At the r2SCAN level, Au2SbSe in Cm shows a Fermi-level DOS projected onto Au 5d orbitals (per eV per Au atom) of 0.089, a Fermi-level DOS projected onto Sb 5s orbitals (per eV per Sb atom) of 0.034, a Fermi-level DOS projected onto Sb 5p orbitals (per eV per Sb atom) of 0.36 and a Fermi-level DOS projected onto Se 4p orbitals (per eV per Se atom) of 0.37.
According to r2SCAN+rVV10, C18H36I20N4 in P-1 has an electron DOS effective mass of 2.5 mₑ, a conduction-band effective DOS at 300 K of 9.7e+19 cm⁻³, a CB1–CB2 separation of 0.20 eV, a hole effective mass of 2.2 mₑ, a hole density-of-states effective mass of 3.8 mₑ and an effective density of states at the valence band edge at 300 K of 1.8e+20 cm⁻³.
At the r2SCAN+U level, NiCr3(PO4)6 in P1 shows an E_form of -2.02 eV atom⁻¹.
According to r2SCAN, LaAgGa in Imm2 has a mean Bader atomic volume of lanthanum of 23.4 Å³, a mean Bader atomic volume of silver of 24.7 Å³ and a mean Bader atomic volume of gallium of 22.6 Å³.